First-principles data

Calculations on Si on Ga's site with added H near the interface of Si3N4 on the polar faces of Al0.25Ga0.75N (depth 3.2 Å in Al0.25Ga0.75N from interface 1 between metal-polar (0001) Al0.25Ga0.75N and Si3N4) with HSE06 (remark: one site in one model; shallow levels aren't counted; the passivant doesn't stay bonded at the defect; its depth differs with its charge) yield a stable charge state at the VBM of Al0.25Ga0.75N of 2 e and an equilibrium charge state with EF at the conduction band edge of Al0.25Ga0.75N of 0.00 e. Calculations on a V_N carrying 2 extra F atoms near the SiO2 interface with the polar faces of Al0.25Ga0.75N (depth 1.3 Å in Al0.25Ga0.75N from interface 1 between metal-polar (0001) Al0.25Ga0.75N and SiO2) with TASK (remark: one site in one model; shallow levels aren't counted; includes a wider rearrangement of the stack; the defect moves or rebonds away from this site; its depth differs with its charge) yield a stable charge state at the VBM of Al0.25Ga0.75N of 1 e and an equilibrium charge state with EF at the conduction band edge of Al0.25Ga0.75N of -2 e. With HSE06, we obtain for interstitial hydrogen close to the interface between Al2O3 and Al0.25Ga0.75N(0001) (5.0 Å into the Al0.25Ga0.75N from interface 2, the N face, (000-1), of Al0.25Ga0.75N against Al2O3, bonded to 1 N at charge +1, bonded to 1 Al + 2 Ga at charge -1) (remark: one site in one model; shallow levels aren't counted) a stable charge state at the VBM of Al0.25Ga0.75N of 1 e and an equilibrium charge state with EF at the conduction band edge of Al0.25Ga0.75N of -1 e.